{"formula": "Si", "case": "As(Si) defect, net charge +1 e", "xc": "DFT-HSE06", "separation between the arsenic atom and each of its 4 nearest silicon atoms [Å]": 2.41, "stretching force constant between arsenic and each of its 4 nearest silicon atoms [eV/Å²]": 6.6}